Formula; Symmetry; System; Theory; Volume [Å³ per atom]
ordered SnS1.5Te0.5; No. 156; +3% [1-100] uniaxial strain; rev-vdW-DF2; 25
Pd2Co3Pt2Ni; No. 119; (100) plane strained biaxially by -1.5%; PET-OMat-S (machine-learned potential); 13
Ta5Cr2; No. 166; (0001) plane strained biaxially by -0.75%; PBEsol; 16
Ti7AlN2; Fm-3m; -; BEEF-vdW; 14
GdAgOSe; No. 129; (001) plane strained biaxially by +3%; PBEsol; 18
Nb6AgPd3; Amm2; -; optB88-vdW; 17
BaRhF6; No. 166; -; PBEsol; 14
GaAlSe3; No. 36; -; PET-OMat-S+D3(BJ) (machine-learned potential); 23
La2CdZnSb2O2; No. 115; -; BEEF-vdW; 23
Sc4Ir2Zn; No. 166; -; BEEF-vdW; 19
HfTaAl; No. 194; -; BEEF-vdW; 18
CaIn2Sb; No. 123; -; LAK; 29
PbSnZnSe3; P21/m; -; r2SCAN; 29
C4H7I2NTe2; No. 9; +1.2% [001] uniaxial strain; HSE06; 19
TaNbO5; Pm; +1.6% biaxial strain in the (001) plane; r2SCAN; 14
ZrIr2Si; No. 63; (010) plane strained biaxially by -0.75%; PET-OMat-S (machine-learned potential); 16